[r2SCAN] RhBe3 (space group P63/mmc): E_form = -0.5 eV per atom
[DD-r²SCANH with spin-orbit coupling] Na2CdSe2 (space group P3m1): smallest vertical gap relative to the band gap E_g, both from DD-r2SCANH = 0.00 eV
[r2SCAN] monoclinic Na2Ni3O6 (space group C2/m): E_form = -1.3 eV per atom
[r²SCAN+rVV10] hexagonal Ni2SbTe2 (space group P63/mmc): center of gravity of the occupied Ni d-projected DOS = -2.32 eV
[PBE] cubic NaVReO6 (space group F-43m): E_form = -1.9 eV per atom
[r2SCAN] tetragonal Co2BeB2 (space group P4/mbm): maximum magnetic moment on an individual atom = 0.86 μ_B, μ_0M = 0.55 T, Fermi-level spin polarization magnitude = 35 %, E(lowest non-FM order) − E(FM) = 4 meV per magnetic atom
[r²SCAN+U] K2MgMnF6 (space group P4/mmm): D_calc = 3.30 g/cm3, E_hull (compound itself excluded from the hull) = 5 meV/atom
[PBE0] triclinic NaLuHgF6 (space group P-1): E_form = -3.0 eV per atom